Computed values

With r²SCAN, we obtain for the Ni-In-Sn compound Ni4InSn7 (Amm2, No. 38) (remark: doubtful) a ΔH_mix relative to NiIn2 (I4/mcm) and NiSn2 (I4/mcm) of -12.98 meV atom⁻¹.